{"compound": "CaGeTe₂", "space_group": "Pm", "method": "r²SCAN+rVV10 and r²SCAN", "remark": "signs depend on the cell's orientation", "piezoelectric stress coefficient e31 [C m⁻²]": 0.15, "piezoelectric stress coefficient e32 [C m⁻²]": 0.30, "piezoelectric stress coefficient e33 [C m⁻²]": 0.26, "piezoelectric stress coefficient e35 [C m⁻²]": -0.04}
{"compound": "NiCoTeO₆", "space_group": "P4₂nm", "method": "PBEsol+U", "remark": "signs depend on the cell's orientation", "piezoelectric stress coefficient e15 [C m⁻²]": 0.14, "piezoelectric stress coefficient e31 [C m⁻²]": -0.04, "piezoelectric stress coefficient e33 [C m⁻²]": -0.04}
{"compound": "LaVN₃", "space_group": "P1", "method": "DFT-r2SCAN", "remark": "signs depend on the cell's orientation", "piezoelectric stress coefficient e11 [C m⁻²]": 0.96, "piezoelectric stress coefficient e12 [C m⁻²]": -0.34, "piezoelectric stress coefficient e13 [C m⁻²]": 0.33, "piezoelectric stress coefficient e14 [C m⁻²]": -0.15, "piezoelectric stress coefficient e15 [C m⁻²]": -0.90, "piezoelectric stress coefficient e16 [C m⁻²]": 1.27}
{"compound": "K6MgO4", "space_group": "P63mc", "method": "DFT-r2SCAN", "remark": "signs depend on the cell's orientation", "piezoelectric stress coefficient e15 [C m⁻²]": -0.03, "piezoelectric stress coefficient e31 [C m⁻²]": 0.06, "piezoelectric stress coefficient e33 [C m⁻²]": -0.17}
{"compound": "ZnCr₂SnO₆", "space_group": "R3", "method": "r²SCAN+U and HSE06", "remark": "signs depend on the cell's orientation", "piezoelectric stress coefficient e11 [C m⁻²]": 0.10, "piezoelectric stress coefficient e14 [C m⁻²]": -0.10, "piezoelectric stress coefficient e15 [C m⁻²]": -0.27, "piezoelectric stress coefficient e22 [C m⁻²]": -0.26, "piezoelectric stress coefficient e31 [C m⁻²]": -0.29, "piezoelectric stress coefficient e33 [C m⁻²]": 0.62}
{"compound": "Bi₂Cu₂O₂SeS", "space_group": "P4mm", "method": "DFT-r2SCAN", "remark": "signs depend on the cell's orientation", "piezoelectric stress coefficient e15 [C m⁻²]": 0.52, "piezoelectric stress coefficient e31 [C m⁻²]": 0.64, "piezoelectric stress coefficient e33 [C m⁻²]": 0.93}
{"compound": "La₃BeCrS₇", "space_group": "P6₃", "method": "r²SCAN and HSE06", "remark": "signs depend on the cell's orientation", "piezoelectric stress coefficient e14 [C m⁻²]": -0.14, "piezoelectric stress coefficient e15 [C m⁻²]": 0.15, "piezoelectric stress coefficient e31 [C m⁻²]": 0.04, "piezoelectric stress coefficient e33 [C m⁻²]": -1.15}
{"compound": "Cs₃VO(CO₃)(O₂)₂", "space_group": "Cm", "method": "DFT-r2SCAN", "remark": "signs depend on the cell's orientation", "piezoelectric stress coefficient e11 [C m⁻²]": 0.04, "piezoelectric stress coefficient e12 [C m⁻²]": -0.07, "piezoelectric stress coefficient e13 [C m⁻²]": 0.12, "piezoelectric stress coefficient e15 [C m⁻²]": 0.11, "piezoelectric stress coefficient e24 [C m⁻²]": -0.07, "piezoelectric stress coefficient e26 [C m⁻²]": -0.09}